Computed values

## α-Al2O3, H(i)-v(O), charge 0, spin 1/2, about C1 symmetry, nucleus: O with 4 Al at 1.82 to 2.00 Å, 4.52 Å from the atom with the most spin
DD-PBE0 on HSE06 geometries results
remark: this charge is never the stable one
isotropic ¹⁷O hyperfine coupling a: -43.2 MHz
axial ¹⁷O hyperfine coupling b (A∥ = a + 2b): -4.17 MHz
quadrupole coupling eQVzz/h of ¹⁷O: 2.10 MHz
net spin on the atom (in its Voronoi cell): 0.029 electrons

## HfO2 (polar orthorhombic Pca2₁) doped with Yb on 12.5% of the cation sublattice and charge-balanced by vacancies on 3.12% of O sites, stress-free, one quasi-random Hf28Yb4O62 cell
r2SCAN+rVV10 results
mean static permittivity (at fixed strain): 21.9
static permittivity along the long axis a (at fixed strain): 18.9
static permittivity along b (at fixed strain): 21.9
static permittivity along the polar axis c (at fixed strain): 24.9

## a free-standing (001) film of 12 cation layers cut from polar orthorhombic (Pca21) HfO2, polar axis c, with 2 H2O taken up on each face and 1 × (H⁺ taken off on the positive face and H⁺ added on the negative face) per 26 Å² cell
PBEsol on r2SCAN+rVV10 geometries results
remark: not checked against measurements
surface energy (mean of both faces, relative to the crystal and free H2O at 0 K): -0.29 J/m2
energy relative to the bulk monoclinic (P21/c) phase and free H2O at 0 K: 20.9 meV per cation
energy of the crystal that it was cut from relative to the bulk monoclinic (P21/c) phase: 60.0 meV per cation

## interstitial Ru in amorphous HfO2, charge +4, Fermi level at mid-gap, mean over cells' lowest sites
HSE06 on r2SCAN geometries results
remark: not checked against measurements; a learned potential made the glass
solution energy (against a free Ru atom): -1.78 eV

## non-crystalline Ti47N33O20, without spin
r2SCAN results
remark: not checked against measurements; a learned potential made the glass
density: 4.66 g/cm³
density of states at the Fermi level: 0.39 states/(eV atom)

## amorphous In-Zn-O with In:Zn = 1:3, Zn atom (bonded to 4 O; to 5 O without the defect; 3.48 Å from the defect) at interstitial H (charge +1; as a hydroxyl; nearest metals Zn at 2.3 Å, In at 2.7 Å, Zn at 2.7 Å, Zn at 2.8 Å and In at 2.8 Å)
HSE06 on r2SCAN geometries results
remark: such values missed their lab check; a learned potential made the glass
quadrupole coupling C_Q of ⁶⁷Zn: 40.3 MHz

## Si–O bond scission by HF in water for the SiH(OSiH3)2–OSiH3 cluster model of hydrogen silsesquioxane (HSQ), 3 further explicit waters, etchant at 1 mol/L, associative path
ωB97M-V/SMD//B3LYP-D4 results
remark: this method missed its lab check
Gibbs energy barrier at 25 °C (largest rise from the reactants or any minimum reached first): 59.9 kJ/mol
log10 of the Eyring rate per bond in s⁻¹ (25 °C, 1 mol/L of etchant): 2.3
log10 of the second-order Eyring rate constant per bond in L mol⁻¹ s⁻¹ (25 °C, dilute limit): 2.3

## the gas-phase dissociative electron attachment e⁻ + CuCl(py) → Cu(py)⁻ (as loosely held pieces) + Cl, py: pyridine
r2SCAN-D4//ωB97X-D3(BJ) results
remark: not checked against measurements
thermochemical threshold energy at 0 K: 4.35 eV

## Pt(CH2CHCH)/Pt(111)
rev-vdW-DF2 results
shortest bond from adsorbate Pt to surface Pt: 2.56 Å
shortest bond from adsorbate C to surface Pt: 2.10 Å
Pt-C bond length within the adsorbate: 1.96 Å
C-H bond length within the adsorbate: 1.10 Å
longest C-C bond length within the adsorbate: 1.47 Å

## reaction MoF5(g) + 5/2 CH3CH2OH(g) → Mo(s) + 5/2 CH3CHO(g) + 5 HF(g)
ωB97M(2) with measured sublimation enthalpies results
remark: the same calculation in ωB97M-V missed its lab check
reaction enthalpy at 298 K: 1.42 eV

## Si(SiCl3)Cl2⁻ + Cl dissociation channel of electron attachment to an isolated Si2Cl6 molecule
ωB97M-V//ωB97X-D3(BJ) results
remark: not checked against measurements
thermochemical threshold energy at 0 K: 1.42 eV

## pristine Ru(0001), reaction HfCl4 → HfCl3* + Cl* at a full inhibitor layer of N,N-dimethylaniline (bound by PhNMe2 → C8H10N* + ½ H2; 1.9 per nm²), 1.57 nm² cell, gas at 10 Pa
transition-state theory on r2SCAN+rVV10 results
remark: not checked against measurements; from a constrained structure, not a true saddle; the inhibitors move aside, over an unknown barrier; the top may be a constrained point on the way into the layer; with estimated vibrations
Arrhenius activation energy of the reaction from the adsorbed state (250 °C): 1.62 eV
log10 of the prefactor of the reaction from the adsorbed state in s⁻¹ (250 °C): 13.0
log10 of the rate constant of the reaction from the adsorbed state in s⁻¹ (250 °C): -2.6
log10 of the reverse rate constant in s⁻¹ (250 °C): 3.7
log10 of the forward rate per site in s⁻¹, ignoring the reverse reaction (250 °C): -9.4